Computed values

When SnO₂ (space group #40) is calculated with mBJ, the computed band gap is 4.42 eV. As measured, SnO2 (phase not stated) has a band gap of 3.5 eV (approximate value, undoped n-type).
When Ta₂SiSeTe (space group #156) (+1% strain applied along the [11̄00] axis) is calculated with LDA, the computed band gap is 0.00 eV.
When MgFePd₆ (space group #107) is calculated with r²SCAN, the computed band gap is 0.00 eV.
We ran r²SCAN on Ba3ScSn2O9 (space group P-3m1) and found that its computed band gap is 0.00 eV.
We ran PBEsol+D3 on C₆H₆BIO₂ (space group #2) and found that its computed band gap is 3.37 eV.
When Bi₂ScS₄Cl (space group #12) (1.5 GPa) is calculated with mBEEF, the computed band gap is 2.22 eV.
When Al₅PSb₄ (space group #82) (3 GPa) is calculated with SCAN, the computed band gap is 1.33 eV.
We ran HSE06 on Ru (space group #223) and found that its computed band gap is 0.00 eV. When Ru (hexagonal, P63/mmc) is measured, the band gap is 0 eV (a metal, no gap).